Calculations on a Ga atom (bonded to 5 O; to 4 O without the defect; 3.95 Å from the defect) at an O vacancy (charge +2; the missing O was bonded to 3 Ga; nearest metals Ga at 2.2 Å, Ga at 2.3 Å, Ga at 2.4 Å, Ga at 2.9 Å and Ga at 3.3 Å) in amorphous oxide of Ga and Zn in the atomic ratio 5:1 with r²SCAN (remark: such values missed their lab check; a learned potential made the glass) yield a quadrupole coupling C_Q of ⁷¹Ga of -15.1 MHz and a field-gradient asymmetry η of 0.82.
Calculations on a Ga atom (neighbours O at 1.85, 1.92, 1.93, 1.93 and 2.07 Å; nearest metal Ga at 2.88 Å; 2.37 Å from the defect) at interstitial H (charge +1; as a hydroxyl; nearest metals Zn at 2.4 Å, Ga at 2.4 Å, Ga at 2.5 Å, Zn at 2.6 Å and Ga at 2.7 Å) in amorphous oxide of Ga and Zn in the atomic ratio 2:1 with r²SCAN (remark: such values missed their lab check; a learned potential made the glass) yield a quadrupole coupling C_Q of ⁷¹Ga of -10.3 MHz and a field-gradient asymmetry η of 0.82.